crystal & space group & case & theory & result \\
\hline
SnZrS$_{4}$ & #10 & - & PBE+D3(BJ) & average nearest-neighbor distance around S (CN = 3) 2.579 angstrom \\
SnZrSe$_{2}$S$_{2}$ & #10 & m/n superlattice, m = 4, n = 4 & PBE+D3(BJ) & average nearest-neighbor distance around S (CN = 3) 2.594 angstrom; average nearest-neighbor distance around Se (CN = 3) 2.705 angstrom \\
SnTaS$_{4}$ & #10 & - & PBE+D3(BJ) & average nearest-neighbor distance around S (CN = 3) 2.542 angstrom \\
Sn$_{3}$HfS$_{8}$ & #8 & - & PBE+D3(BJ) & average nearest-neighbor distance around S (CN = 3) 2.574 angstrom \\